According to DD-r2SCANH+SOC, Ga substituting for In (site 3 of 4) in In4Al4P7As (space group Pm) (1 in 8) has a calculated maximum bandgap in the neighbourhood of the Fermi energy of 2.131 eV and a calculated energy separation between the highest filled and lowest empty states of 2.131 eV.

According to HSE06, a neutral vacant Ge site (site 1 of 4) in ordered Sn0.5Ge0.5Se (space group Cm) (periodic cell with 48 atoms) has a calculated maximum bandgap in the neighbourhood of the Fermi energy of 0.211 eV and a calculated energy separation between the highest filled and lowest empty states of 0.000 eV.